Simulation summary

Formula  System  Theory  Remark  Segregation energy relative to the most stable site in bulk Rh (negative = favourable) [eV]
La diffusion along the coincidence interface of Rh(111) with Al-terminated α-Al2O3(0001)  matched at 3:1 surface cells, rotated by 30°, Al2O3 strained by -2.2% and -2.2%  RPBE  the same calculation in r2SCAN missed its lab check; an idealized interface; the cell's two interfaces act on each other across the thin layer  -3.11
Mg diffusion along the Σ5 (310)[001] symmetric tilt grain boundary in fcc Rh  -  r²SCAN  this method missed its lab check  -0.48
Zr diffusion along the coincidence interface of Rh(111) with O-terminated α-quartz SiO2(0001)  matched at 13:4 surface cells, rotated by 13.9°, SiO2 strained by -1.5% and -1.5%  RPBE  the same calculation in r2SCAN missed its lab check; an idealized interface; metastable, as the host can rebuild around the defect  -3.45
N diffusion along the coincidence interface of Rh(111) with N-terminated TiN(111)  matched at 16:13 surface cells, rotated by 13.9°, TiN strained by -0.4% and -0.4%  GGA-PBEsol  the same calculation in r2SCAN missed its lab check; an idealized interface  -0.24
diffusion of P in the plane of the coincidence interface of Rh(111) with Si-terminated 3C-SiC(111)  matched at 4:3 surface cells, rotated by 30°, SiC strained by 0.7% and 0.7%  r²SCAN  this method missed its lab check; an idealized interface  -0.68
B diffusion along the coincidence-site-lattice interface between Rh(111) and β-Si3N4(0001)  matched at 25:3 surface cells, rotated by 30°, Si3N4 strained by 2% and 2%  GGA-PBEsol  the same calculation in r2SCAN missed its lab check; an idealized interface  -0.87